r²SCAN with half a core hole run on amorphous indium gallium zinc oxide with an atomic ratio of In:Ga:Zn = 1:3:2, O atom (neighbours Ga at 1.87 Å (which has 4 O), Zn at 1.95 Å (5 O), Zn at 2.12 Å (4 O), Zn at 2.15 Å (4 O)), melt-quench model no. 6, without defects, 1 eV smearing, energy calibration from the experimental ZnO peak position (remark: such values missed their lab check; a learned potential made the glass) finished: X-ray absorption onset E_onset at the O K edge (0.25 Mb criterion) = 532.49 eV, O K-edge absorption centroid position in the 528–548 eV window = 538.85 eV, photon energy of the 1st of 2 absorption maxima at the oxygen K edge = 535.1 eV, O K-edge NEXAFS peak energy (2nd peak out of 2) = 545.1 eV
r²SCAN with a full core hole run on InGaZnO4 (amorphous, low density, 5.24 g/cm³), O atom (neighbours Ga at 1.83 Å (which has 4 O), Ga at 1.83 Å (4 O), In at 2.28 Å (6 O)), melt-quench model no. 7, without defects, 1 eV smearing, energy calibration from the experimental ZnO peak position (remark: such values missed their lab check; a learned potential made the glass) finished: X-ray absorption onset E_onset at the O K edge (0.25 Mb criterion) = 532.15 eV, O K-edge absorption centroid position in the 528–548 eV window = 538.82 eV, photon energy of the 1st of 4 absorption maxima at the oxygen K edge = 533.5 eV, O K-edge NEXAFS peak energy (2nd peak out of 4) = 534.8 eV, energy of the 3rd of 4 peaks in the O K-edge XAS spectrum = 538.9 eV, E_peak (O K-edge XAS, peak 4 of 4) = 543.2 eV
r²SCAN with a full core hole run on a-Ga-Zn-O (cation ratio Ga:Zn = 1:5), O atom (neighbours Zn at 1.98 Å (which has 4 O), Zn at 2.02 Å (4 O), Zn at 2.10 Å (3 O), Zn at 2.16 Å (4 O), Zn at 2.30 Å (4 O); 2.86 Å from the defect) at an O vacancy (charge 0; the missing O was bonded to 4 Zn; nearest metals Zn at 1.5 Å, Zn at 1.5 Å, Zn at 1.9 Å, Zn at 2.4 Å and Zn at 3.4 Å), spectral broadening 1 eV, measured ZnO peak used as the energy calibration standard (remark: such values missed their lab check; a learned potential made the glass) finished: X-ray absorption onset E_onset at the O K edge (0.25 Mb criterion) = 531.44 eV, O K-edge absorption centroid position in the 528–548 eV window = 538.42 eV, photon energy of the 1st of 2 absorption maxima at the oxygen K edge = 534.0 eV, O K-edge NEXAFS peak energy (2nd peak out of 2) = 538.1 eV
LAK with a full core hole on r²SCAN geometries run on a-In-Zn-O (cation ratio In:Zn = 1:2), O atom (neighbours Zn at 1.98 Å (which has 4 O), In at 2.06 Å (5 O), In at 2.10 Å (5 O); 2.53 Å from the defect) at an O vacancy (charge 0; the missing O was bonded to 2 In and 2 Zn; nearest metals In at 2.0 Å, Zn at 2.0 Å, Zn at 2.1 Å, In at 2.4 Å and Zn at 3.4 Å), spectral broadening 1 eV, measured ZnO peak used as the energy calibration standard (remark: such values missed their lab check; a learned potential made the glass; it may ionize in a larger cell) finished: X-ray absorption onset E_onset at the O K edge (0.25 Mb criterion) = 530.84 eV, O K-edge absorption centroid position in the 528–548 eV window = 538.12 eV, photon energy of the 1st of 3 absorption maxima at the oxygen K edge = 532.7 eV, O K-edge NEXAFS peak energy (2nd peak out of 3) = 537.1 eV, energy of the 3rd of 3 peaks in the O K-edge XAS spectrum = 542.4 eV
r²SCAN with a full core hole run on amorphous indium gallium zinc oxide with an atomic ratio of In:Ga:Zn = 5:1:6, O atom (neighbours Zn at 1.96 Å (which has 4 O), In at 2.13 Å (5 O), In at 2.17 Å (6 O), In at 2.22 Å (5 O)), melt-quench model no. 7, without defects, 1 eV smearing, energy calibration from the experimental ZnO peak position (remark: such values missed their lab check; a learned potential made the glass) finished: X-ray absorption onset E_onset at the O K edge (0.25 Mb criterion) = 531.79 eV, O K-edge absorption centroid position in the 528–548 eV window = 538.46 eV, photon energy of the 1st of 4 absorption maxima at the oxygen K edge = 533.7 eV, O K-edge NEXAFS peak energy (2nd peak out of 4) = 537.5 eV, energy of the 3rd of 4 peaks in the O K-edge XAS spectrum = 540.5 eV, E_peak (O K-edge XAS, peak 4 of 4) = 543.1 eV
LAK with a full core hole on r²SCAN geometries run on amorphous Ga2O3, O atom (neighbours Ga at 1.81 Å (which has 4 O), Ga at 1.84 Å (4 O), Ga at 2.03 Å (5 O)), defect-free, quenched sample 7, 1 eV broadening, energy scale calibrated to ZnO's measured peak (remark: such values missed their lab check; a learned potential made the glass) finished: X-ray absorption onset E_onset at the O K edge (0.25 Mb criterion) = 532.01 eV, O K-edge absorption centroid position in the 528–548 eV window = 539.10 eV, photon energy of the 1st of 3 absorption maxima at the oxygen K edge = 534.5 eV, O K-edge NEXAFS peak energy (2nd peak out of 3) = 539.0 eV, energy of the 3rd of 3 peaks in the O K-edge XAS spectrum = 542.1 eV
r²SCAN with half a core hole run on amorphous In-Ga-Zn oxide (In:Ga:Zn = 3:2:1), mean spectrum of 64 random O atoms, defect-free, 1 eV broadening, energy scale calibrated to ZnO's measured peak (remark: such values missed their lab check; a learned potential made the glass) finished: X-ray absorption onset E_onset at the O K edge (0.25 Mb criterion) = 531.75 eV, O K-edge absorption centroid position in the 528–548 eV window = 538.77 eV, photon energy of the 1st of 2 absorption maxima at the oxygen K edge = 534.3 eV, O K-edge NEXAFS peak energy (2nd peak out of 2) = 537.9 eV
r²SCAN with half a core hole run on amorphous indium gallium zinc oxide with an atomic ratio of In:Ga:Zn = 1:2:1, O atom (of a hydroxyl; neighbours Ga at 1.93 Å (which has 5 O), Ga at 1.94 Å (4 O); H at 0.970 Å; 0.97 Å from the defect) at interstitial H (charge +1; as a hydroxyl; nearest metals Ga at 2.5 Å, Ga at 2.5 Å, Zn at 2.9 Å, In at 3.0 Å and In at 3.9 Å), spectral broadening 1 eV, measured ZnO peak used as the energy calibration standard (remark: such values missed their lab check; a learned potential made the glass) finished: X-ray absorption onset E_onset at the O K edge (0.25 Mb criterion) = 534.66 eV, O K-edge absorption centroid position in the 528–548 eV window = 540.26 eV, photon energy of the 1st of 2 absorption maxima at the oxygen K edge = 536.5 eV, O K-edge NEXAFS peak energy (2nd peak out of 2) = 539.5 eV
LAK with a full core hole on r²SCAN geometries run on a-In-Zn-O (cation ratio In:Zn = 2:1), O atom (of a hydroxyl; neighbours Zn at 2.04 Å (which has 4 O), In at 2.21 Å (6 O), In at 2.27 Å (5 O); H at 0.981 Å; 0.98 Å from the defect) at interstitial H (charge +1; as a hydroxyl; nearest metals Zn at 2.4 Å, Zn at 2.5 Å, In at 2.6 Å, In at 2.7 Å and In at 2.9 Å), spectral broadening 1 eV, measured ZnO peak used as the energy calibration standard (remark: such values missed their lab check; a learned potential made the glass) finished: X-ray absorption onset E_onset at the O K edge (0.25 Mb criterion) = 533.84 eV, O K-edge absorption centroid position in the 528–548 eV window = 539.08 eV, photon energy of the 1st of 2 absorption maxima at the oxygen K edge = 536.4 eV, O K-edge NEXAFS peak energy (2nd peak out of 2) = 546.2 eV
LAK with a full core hole on r²SCAN geometries run on amorphous indium gallium zinc oxide with an atomic ratio of In:Ga:Zn = 1:4:1, O atom (of a hydroxyl; neighbours Ga at 1.97 Å (which has 5 O), Ga at 2.03 Å (5 O); H at 0.976 Å; 0.98 Å from the defect) at interstitial H (charge +1; as a hydroxyl; nearest metals Ga at 2.5 Å, Ga at 2.5 Å, Ga at 2.7 Å, Ga at 2.7 Å and Ga at 2.8 Å), spectral broadening 1 eV, measured ZnO peak used as the energy calibration standard (remark: such values missed their lab check; a learned potential made the glass) finished: X-ray absorption onset E_onset at the O K edge (0.25 Mb criterion) = 533.98 eV, O K-edge absorption centroid position in the 528–548 eV window = 539.75 eV, photon energy of the 1st of 3 absorption maxima at the oxygen K edge = 536.0 eV, O K-edge NEXAFS peak energy (2nd peak out of 3) = 538.4 eV, energy of the 3rd of 3 peaks in the O K-edge XAS spectrum = 543.7 eV
LAK with a full core hole on r²SCAN geometries run on amorphous indium gallium zinc oxide with an atomic ratio of In:Ga:Zn = 3:1:2, O atom (neighbours Zn at 1.97 Å (which has 4 O), In at 2.10 Å (6 O), In at 2.19 Å (4 O), In at 2.42 Å (7 O); 3.58 Å from the defect) at an O vacancy (charge 0; the missing O was bonded to 3 In and 1 Ga; nearest metals In at 1.9 Å, In at 2.1 Å, In at 2.3 Å, Ga at 2.9 Å and Zn at 3.3 Å), spectral broadening 1 eV, measured ZnO peak used as the energy calibration standard (remark: such values missed their lab check; a learned potential made the glass) finished: X-ray absorption onset E_onset at the O K edge (0.25 Mb criterion) = 531.20 eV, O K-edge absorption centroid position in the 528–548 eV window = 538.38 eV, photon energy of the 1st of 4 absorption maxima at the oxygen K edge = 533.6 eV, O K-edge NEXAFS peak energy (2nd peak out of 4) = 536.9 eV, energy of the 3rd of 4 peaks in the O K-edge XAS spectrum = 541.9 eV, E_peak (O K-edge XAS, peak 4 of 4) = 547.2 eV
r²SCAN with half a core hole run on a-In-Ga-O (cation ratio In:Ga = 1:2), O atom (of a hydroxyl; neighbours Ga at 1.89 Å (which has 5 O), In at 2.22 Å (6 O); H at 0.995 Å; 0.99 Å from the defect) at interstitial H (charge +1; as a hydroxyl; nearest metals Ga at 2.4 Å, Ga at 2.5 Å, In at 2.6 Å, In at 2.9 Å and In at 3.1 Å), spectral broadening 1 eV, measured ZnO peak used as the energy calibration standard (remark: such values missed their lab check; a learned potential made the glass) finished: X-ray absorption onset E_onset at the O K edge (0.25 Mb criterion) = 533.30 eV, O K-edge absorption centroid position in the 528–548 eV window = 540.45 eV, O K-edge NEXAFS peak energy (sole peak) = 541.1 eV
LAK with a full core hole on r²SCAN geometries run on amorphous In-Ga oxide (In:Ga = 1:5), O atom (neighbours Ga at 1.86 Å (which has 4 O), Ga at 1.90 Å (5 O), Ga at 1.90 Å (5 O)), defect-free, quenched sample 6, 1 eV broadening, energy scale calibrated to ZnO's measured peak (remark: such values missed their lab check; a learned potential made the glass) finished: X-ray absorption onset E_onset at the O K edge (0.25 Mb criterion) = 533.16 eV, O K-edge absorption centroid position in the 528–548 eV window = 538.89 eV, O K-edge NEXAFS peak energy (sole peak) = 536.7 eV
r²SCAN with half a core hole run on a-Ga-Zn-O (cation ratio Ga:Zn = 1:1), O atom (neighbours Ga at 1.85 Å (which has 4 O), Ga at 1.88 Å (5 O), Zn at 1.95 Å (4 O)), melt-quench model no. 1, without defects, 1 eV smearing, energy calibration from the experimental ZnO peak position (remark: such values missed their lab check; a learned potential made the glass) finished: X-ray absorption onset E_onset at the O K edge (0.25 Mb criterion) = 532.84 eV, O K-edge absorption centroid position in the 528–548 eV window = 539.44 eV, photon energy of the 1st of 3 absorption maxima at the oxygen K edge = 534.6 eV, O K-edge NEXAFS peak energy (2nd peak out of 3) = 537.8 eV, energy of the 3rd of 3 peaks in the O K-edge XAS spectrum = 539.9 eV
LAK with a full core hole on r²SCAN geometries run on amorphous Ga-Zn oxide (Ga:Zn = 5:1), O atom (neighbours Ga at 1.81 Å (which has 4 O), Ga at 1.93 Å (5 O), Zn at 1.97 Å (4 O); 2.85 Å from the defect) at an O vacancy (charge +2; the missing O was bonded to 2 Ga and 1 Zn; nearest metals Ga at 1.6 Å, Ga at 2.4 Å, Zn at 2.8 Å, Ga at 3.4 Å and Ga at 3.6 Å), 1 eV broadening, energy scale calibrated to ZnO's measured peak (remark: such values missed their lab check; a learned potential made the glass) finished: X-ray absorption onset E_onset at the O K edge (0.25 Mb criterion) = 532.45 eV, O K-edge absorption centroid position in the 528–548 eV window = 538.35 eV, photon energy of the 1st of 2 absorption maxima at the oxygen K edge = 534.5 eV, O K-edge NEXAFS peak energy (2nd peak out of 2) = 541.3 eV
LAK with a full core hole on r²SCAN geometries run on amorphous In-Zn oxide (In:Zn = 1:5), O atom (neighbours Zn at 1.95 Å (which has 4 O), Zn at 2.01 Å (4 O), Zn at 2.01 Å (4 O), In at 2.19 Å (5 O)), defect-free, quenched sample 2, 1 eV broadening, energy scale calibrated to ZnO's measured peak (remark: such values missed their lab check; a learned potential made the glass) finished: X-ray absorption onset E_onset at the O K edge (0.25 Mb criterion) = 531.76 eV, O K-edge absorption centroid position in the 528–548 eV window = 538.63 eV, photon energy of the 1st of 4 absorption maxima at the oxygen K edge = 534.0 eV, O K-edge NEXAFS peak energy (2nd peak out of 4) = 536.2 eV, energy of the 3rd of 4 peaks in the O K-edge XAS spectrum = 541.0 eV, E_peak (O K-edge XAS, peak 4 of 4) = 545.7 eV
r²SCAN with half a core hole run on amorphous Ga-Zn oxide (Ga:Zn = 1:2), O atom (neighbours Ga at 1.84 Å (which has 4 O), Ga at 1.92 Å (4 O), Zn at 1.97 Å (4 O), Zn at 2.42 Å (5 O)), defect-free, quenched sample 1, 1 eV broadening, energy scale calibrated to ZnO's measured peak (remark: such values missed their lab check; a learned potential made the glass) finished: X-ray absorption onset E_onset at the O K edge (0.25 Mb criterion) = 532.81 eV, O K-edge absorption centroid position in the 528–548 eV window = 539.14 eV, photon energy of the 1st of 2 absorption maxima at the oxygen K edge = 535.5 eV, O K-edge NEXAFS peak energy (2nd peak out of 2) = 541.5 eV